{"formula": "polar orthorhombic (Pca21) Hf0.5Zr0.5O2 with Sn on 6.25% of the cation sites", "case": "clamped to the polar phase's (001) plane at +2% biaxial strain, in its own lowest orientation, one quasi-random Hf15Zr15Sn2O64 cell", "xc": "PBEsol", "remark": "not checked against measurements", "minimum pseudocubic lattice parameter [Å]": 4.978, "intermediate pseudocubic lattice parameter [Å]": 5.133, "longest edge of the pseudocubic cell [Å]": 5.353}
{"formula": "Si-C bond cleavage of the SiF3-C6H5 cluster by the HF2⁻ anion in aqueous solution (pristine or plasma-exposed low-k film model)", "case": "associative pathway, 3 additional explicit waters, etchant concentration 1 mol/L", "xc": "r2SCAN-D4/SMD//B3LYP-D4", "remark": "this method missed its lab check", "reactant-complex free energy at 25 °C, referenced to the free reactants [kJ mol⁻¹]": 21.9, "ΔG of the first intermediate (adduct) vs. separated reactants at 25 °C [kJ mol⁻¹]": -14.6, "Gibbs free energy of TS2 (Si–F bond formation with H transfer) relative to the separated reactants at 25 °C [kJ mol⁻¹]": 10.3, "ΔG of the second intermediate vs. separated reactants (adduct, 25 °C) [kJ mol⁻¹]": -3.0, "ΔG of TS3 relative to separated reactants (Si–C bond breaking, H transfer, 25 °C) [kJ mol⁻¹]": 54.0, "relative Gibbs energy of the post-reaction complex (25 °C, separated reactants as zero) [kJ mol⁻¹]": -115.7}
{"formula": "IrCl3 on Zn-precovered Ir(111) (15.5 Zn/nm²)", "case": "1.03 nm² of surface per periodic cell", "xc": "rev-vdW-DF2", "remark": "it may split as it lands", "shortest Ir-Zn distance (adsorbate Ir, surface Zn) [Å]": 2.44, "shortest Cl-Zn distance (adsorbate Cl, surface Zn) [Å]": 2.45, "r_max(Ir–Cl), adsorbate-internal bonds [Å]": 2.38}
{"formula": "Al(CH3CH(CH2)CH3)2/Ni2Al3(10-11) (Al-terminated)", "xc": "rev-vdW-DF2", "Bader charge on the adsorbate (net) [e]": -0.45, "ΔΦ (after minus before adsorption) at one adsorbate per 1.21 nm² [eV]": -0.22, "highest harmonic vibrational frequency of the adsorbate [cm-1]": 2997}
{"formula": "β-PbF2(111)", "case": "top Pb atom (originally bonded to 7 F) carrying 2 Br (the surface has 2 F fewer), 1.35 nm² cell", "xc": "r2SCAN+rVV10", "Pb Bader charge [e]": 1.49, "total net charge on the ligands (Bader) [e]": -1.37, "outward relaxation of the Pb atom [Å]": -0.15, "smallest bond length linking the lead atom to the surface [Å]": 2.37, "number of remaining Pb–surface bonds": 5}
{"formula": "hexagonal Zr", "sg": "P63/mmc", "case": "point defect Be_i", "xc": "RPBE on r2SCAN geometries", "remark": "not checked against measurements", "solution energy of Be relative to bulk Be [eV]": 1.34}
{"formula": "TS2 (Al(OH)2(H2O)-AsH2 + HF, Al–As cleavage, AlAs cluster model, aq.)", "case": "3 further explicit waters, etchant at 1 mol/L, a path on which the metal first binds the new group; at this point: 2 H transfers", "xc": "ωB97M-V/SMD//B3LYP-D4", "Wiberg bond index of the Al–As bond to the leaving group": 0.68, "IAO charge on the central Al atom [e]": 1.42, "net atomic charge of the leaving As from IAO population analysis [e]": -0.04}
{"formula": "monoclinic HfO2", "sg": "P21/c", "case": "H_i-Y_Hf associate, charge +1, spin 1/2, about C1 symmetry, nucleus: Hf with 7 O at 2.04 to 2.23 Å, 2.14 Å from the atom with the most spin", "xc": "DD-PBE0 on HSE06 geometries", "remark": "the isotropic part lacks core polarization", "isotropic hyperfine coupling constant of ¹⁷⁷Hf [MHz]": -17.7, "axial part (A∥ − A_iso)/2 of the ¹⁷⁷Hf hyperfine tensor [MHz]": -0.74}
{"formula": "amorphous Ga-Zn oxide (Ga:Zn = 1:1)", "case": "Ga atom (bonded to 4 O; 3.47 Å from the defect) at an O vacancy holding one H (charge -1; as H on metal; the missing O was bonded to 2 Ga and 1 Zn; nearest metals Ga at 1.2 Å, Ga at 1.7 Å, Zn at 2.7 Å, Ga at 3.5 Å and Zn at 3.6 Å)", "xc": "HSE06 on r2SCAN geometries", "remark": "such values missed their lab check; a learned potential made the glass; metals trap two of the electrons", "C_Q(⁷¹Ga) [MHz]": -19.9}
{"formula": "reactant complex of the gas-phase abstraction Cu(dmap)2 + OH → Cu(CH3N(CH3)CH2C(CH3)O)(dmap) + H2O", "case": "singlet; dmap: 1-dimethylamino-2-propoxide", "xc": "ωB97X-D3(BJ)", "scissile C–H bond distance [Å]": 1.11, "Mayer bond order of the C–H bond broken in the reaction": 0.90, "O–H distance (bond formed in the reaction) [Å]": 2.33, "Mayer bond order of the O–H bond formed in the reaction": 0.00}
{"formula": "single Fe atom adsorbed at an A-type, square-microfaceted step of Co(0001)", "xc": "r2SCAN+rVV10", "remark": "this method missed its lab check on metal adatoms", "ΔE_ads at the bottom of the step, from the free atom (negative for exothermic adsorption) [eV]": -4.647}
{"formula": "OH-terminated α-cristobalite SiO2(101) bearing 4.9 single Si–OH groups per square nanometer", "case": "C atom (bonded to 2 H, O and C; one of 5 alike) of intact adsorbed Nb(OEt)5, surface coverage 0.61 nm⁻²", "xc": "PBEsol ΔSCF on r2SCAN+rVV10 geometries", "remark": "not checked against measurements", "core-level C 1s binding-energy shift (relative to C bonded to 2 H, O and C in gaseous Nb(OEt)5) [eV]": -0.18}
{"formula": "(CH3)2NNH2* → N(CH3)2* + NH2* on the Mo(110) surface with 1.7 PhEt nm⁻² preadsorbed", "case": "1.75 nm² cell, PhEt: ethylbenzene", "xc": "optB88-vdW//rev-vdW-DF2", "remark": "the same calculation in rev-vdW-DF2 missed its lab check on clean surfaces' barriers; the search may have missed a lower arrangement of the layer", "reaction barrier measured from the adsorbed reactant [eV]": 0.37}
{"formula": "gaseous Os(C7H10)(C6H6) (C7H10 has SMILES CC1=CCCC=C1)", "case": "from the crystal with space group P212121, 4 formula units per primitive cell, hypothetical packing copied from the Ru analogue", "xc": "rev-vdW-DF2", "lowest vibrational frequency in the harmonic approximation [cm-1]": 28}
{"formula": "TiI4* + SiI3* → TiI3* + SiI4* over Si-terminated TiSi(210), with the axes ordered b < c < a", "xc": "harmonic transition-state theory on r2SCAN+rVV10//rev-vdW-DF2", "remark": "the same calculation in rev-vdW-DF2 missed its lab check on barriers; an adsorbate has partly split; further bonds break past the saddle", "log₁₀(k_1/s⁻¹), forward step, per site with θ = 1 for each adsorbed reactant, T = 200 °C": 7.8, "log₁₀(k_1/s⁻¹), forward step, per site with θ = 1 for each adsorbed reactant, T = 300 °C": 8.7, "log₁₀(k_1/s⁻¹), forward step, per site with θ = 1 for each adsorbed reactant, T = 400 °C": 9.3, "log10 k_b (s⁻¹ per site, unit coverages) at 300 °C": 8.7}
{"formula": "reaction Ni(iPr-dad)2* → Ni(iPr-dad)* + iPr-dad* on Ni/Si-terminated NiSi(111) precovered with 3.9 Cl per nm²", "case": "1.54 nm² cell, iPr-dad: 1,4-diisopropyl-1,4-diazabutadiene", "xc": "optB88-vdW//rev-vdW-DF2", "remark": "the same calculation in rev-vdW-DF2 missed its lab check on clean surfaces' barriers; includes a transfer of charge that depends on the cell, and is probably overstated; the search may have missed a lower arrangement of the layer", "reaction barrier measured from the adsorbed reactant [eV]": 1.68}